Computed values

[r2SCAN] magnesium interfacial diffusion at the coincidence-lattice interface of Cu(111) against Ti(0001), matched at 4:3 surface cells, rotated by 30°, Ti strained by -0.6% and -0.6% (remark: this method missed its lab check; an idealized interface): energy of the substitutional Mg above the most stable state of Mg there = 0.00 eV, energy of the pair of substitutional Mg and a vacancy on Cu sites above the most stable state of Mg there = 0.50 eV, energy of the Mg interstitial or interstitialcy above the most stable state of Mg there = 0.97 eV